DFT results

When triclinic Ta₄₈CrSi₁₅ [P1] is calculated with r2SCAN, the E_form is -0.4 eV atom⁻¹.

We ran r2SCAN+U on hexagonal Ra₃Mo₂O₉ [P6₃/mmc] (spin-paired calculation) and found that its V/N is 17 Å^3/atom.

We ran HSE06 on SrTi2O5 [Cmcm] and found that its E_form is -3.2 eV atom⁻¹.

We ran HSE06 on tetragonal Al₂TeO₆ [P4₂/mnm] and found that its theoretical VBM–CBM gap is 4.3 eV.

When a neutral Al vacancy in Zr2AlN [P63/mmc] is calculated with r2SCAN, the net moment change per monovacancy (ΔM_vac) is 1.37 μB.

We ran HSE06 on rhombohedral Ac₆WO₁₂ [R3̄] and found that its theoretical direct band gap is 4.47 eV.

We ran r2SCAN on a tetragonal MgHfPt₅(0 0 1) slab [P4/mmm] and found that its work function φ is 3.2 eV.

When trigonal La₅Sm₃O₁₂ [P3m1] is calculated with HSE06 (remark: 4f levels left out), the theoretical VBM–CBM gap is 5.3 eV.